At the HSEsol level, the neutral V_Ga defect in zinc blende GaSb (supercell of 32 atoms) shows a net magnetic moment of the simulation cell (spin only) of 3 μ_B and a highest spin moment of any atom of 0.198 μ_B.
At the optB88-vdW level, a nanosheet of Ti2CO2 [I-4m2] (3 monolayers) shows an E_vac − E_VBM of 6.95 eV.